formula  space group  system  theory  ²⁷Al quadrupolar coupling constant [MHz]  ∫(ρ↑ − ρ↓) dV over the atom's Voronoi cell [electrons]
α-alumina  -  interstitial Rh atom (Rh_i), charge +1, spin 1, about S6 symmetry, nucleus: Al with 6 O at 1.82 to 2.09 Å and 1 Rh at 2.24 Å, 2.24 Å from the atom with the most spin, mean of 2 alike  r2SCAN on HSE06 geometries  -5.77  -0.011
wurtzite aluminum nitride  P6_3mc, No. 186  pair made of a native N interstitial and Ga on the Al site (N_i–Ga_Al), charge +1, spin 1, about Cs symmetry, nucleus: Al with 4 N at 1.84 to 1.88 Å, 2.62 Å from the atom with the most spin, mean of 2 alike  DD-PBE0 on HSE06 geometries  13.0  0.027